First-principles data

crystal & space group & case & theory & D(E) averaged from about 0.4 eV below to about 0.4 eV above EF [states/eV per atom] \\
\hline
Ir2PtNiSi4 & Pm & Au substituting for Ir (next to 2 Ir, 2 Ni and 6 Si), 1 in 8 & LDA & 0.244 \\
WTiSiGe & Pmm2 & - & PBEsol & 0.458 \\